First-principles data

TiSi(010) [Cmmm], 8.4 Å film by revPBE (remark: doubtful: it includes the strain energy of another functional's geometry) -> surface energy 1.03 J/m2